{"formula": "SrAl2SnO6", "sg": "R32", "xc": "PBEsol", "crystallographic density Dx [g/cm3]": 5.717, "average nearest-neighbour interatomic distance [Å]": 1.959, "cell length a [Å]": 5.256, "c lattice constant [Å]": 12.98, "mean bond length between the Sn site and its 3 nearest neighbours [Å]": 2.050}
{"formula": "GaAl5As6", "sg": "P3m1", "xc": "PBEsol", "crystallographic density Dx [g/cm3]": 3.955, "average nearest-neighbour interatomic distance [Å]": 2.456, "cell length a [Å]": 4.006, "c lattice constant [Å]": 19.76, "mean bond length between the As site and its 4 nearest neighbours [Å]": 2.459}